Task: estimate the r²SCAN result for In20Au4CuRh5LiNa [Cm].
Answer: shear modulus 30 GPa and E-modulus 81 GPa

Q: What does r²SCAN give for scandium tungstate (Sc2W3O12) [P213]?
A: The shear modulus is 25 GPa and the E-modulus is 63 GPa.

Task: estimate the r2SCAN+rVV10 result for YHI2 [P63/mmc].
Answer: shear modulus 16 GPa and E-modulus 40 GPa

Q: What does r²SCAN give for NbSbO5 [Cc]?
A: The shear modulus is 80 GPa and the E-modulus is 201 GPa.

Task: estimate the r²SCAN result for Sc2SiSe [Cmcm].
Answer: shear modulus 63 GPa and E-modulus 154 GPa

Q: What does r²SCAN give for RuGa14SiN16 [Cm]?
A: The shear modulus is 94 GPa and the E-modulus is 242 GPa.

Task: estimate the r²SCAN result for the lead lanthanum bismuth oxide PbLaBiO6 [P312].
Answer: shear modulus 45 GPa and E-modulus 119 GPa

Q: What does r²SCAN give for DyPaO4 [P4/mmm]?
A: The shear modulus is 94 GPa and the E-modulus is 246 GPa.

Q: What does r²SCAN give for GaPtIrTa2Ge [R3m]?
A: The shear modulus is 82 GPa and the E-modulus is 216 GPa.

Task: estimate the r2SCAN+rVV10 result for Bi2MgTe4 [Fd-3m].
Answer: shear modulus 11 GPa and E-modulus 31 GPa

Task: estimate the r2SCAN+rVV10 result for the sodium lanthanum iron oxide NaLa2FeO6 [P21/c].
Answer: shear modulus 59 GPa and E-modulus 151 GPa

Task: estimate the r²SCAN result for the yttrium bismuth scandium sulfide Y2BiScS6 [Ibca].
Answer: shear modulus 27 GPa and E-modulus 71 GPa

Task: estimate the r²SCAN result for the cerium thorium oxide CeThO4 [Pmmn].
Answer: shear modulus 85 GPa and E-modulus 222 GPa

Task: estimate the r²SCAN result for Zr3Ni3Sb4 [I-43d].
Answer: shear modulus 69 GPa and E-modulus 176 GPa

Task: estimate the r2SCAN+rVV10 result for ordered Sn0.125Ge0.5Si0.375 [P63mc].
Answer: shear modulus 55 GPa and E-modulus 133 GPa

Task: estimate the r2SCAN+rVV10 result for ordered HfGeTe0.5Se0.5 [P4mm].
Answer: shear modulus 53 GPa and E-modulus 128 GPa

Task: estimate the r2SCAN+rVV10 result for the potassium sodium barium oxide K4Na14Ba9O18 [P-3m1].
Answer: shear modulus 30 GPa and E-modulus 75 GPa

Task: estimate the r²SCAN result for Zn2SiS4 [I-4].
Answer: shear modulus 33 GPa and E-modulus 82 GPa

Task: estimate the r²SCAN result for PdPtCdPb [Cmcm].
Answer: shear modulus 33 GPa and E-modulus 90 GPa

Q: What does r2SCAN+rVV10 give for thortveitite-type indium germanate [C2/m]?
A: The shear modulus is 54 GPa and the E-modulus is 144 GPa.

Task: estimate the r²SCAN result for GaLaCaGeTe2 [R-3m].
Answer: shear modulus 12 GPa and E-modulus 30 GPa

Task: estimate the r²SCAN result for HgGeSiO5 [C2/c].
Answer: shear modulus 67 GPa and E-modulus 174 GPa

Q: What does DFT-LDA give for TaPd2Pt [I4/mmm]?
A: The shear modulus is 111 GPa and the E-modulus is 294 GPa.

Task: estimate the r2SCAN+rVV10 result for the potassium barium mercury telluride K2BaHgTe2 [P-3m1].
Answer: shear modulus 12 GPa and E-modulus 30 GPa

Task: estimate the r2SCAN+rVV10 result for AlCa3LiAs2Se2 [P2/m].
Answer: shear modulus 40 GPa and E-modulus 97 GPa

Q: What does r²SCAN give for the scandium hafnium titanium carbide Sc6Hf6Ti4C11 [R-3m]?
A: The shear modulus is 104 GPa and the E-modulus is 253 GPa.

Task: estimate the r2SCAN+rVV10 result for LiVO4H2 [C2].
Answer: shear modulus 16 GPa and E-modulus 42 GPa

Q: What does r²SCAN give for the titanium tantalum gold nitride TiTaAuN [R-3m]?
A: The shear modulus is 73 GPa and the E-modulus is 197 GPa.

Q: What does r²SCAN give for the thorium aluminum carbide Th2AlC [P63/mmc]?
A: The shear modulus is 31 GPa and the E-modulus is 82 GPa.

Task: estimate the r2SCAN+rVV10 result for PdHfF8 [C2/c].
Answer: shear modulus 16 GPa and E-modulus 44 GPa

Q: What does r2SCAN+rVV10 give for LaRbSi2Te2O12 [P-3]?
A: The shear modulus is 46 GPa and the E-modulus is 119 GPa.

Task: estimate the r2SCAN+rVV10 result for Al6HfTcSi16O48 [P1].
Answer: shear modulus 37 GPa and E-modulus 93 GPa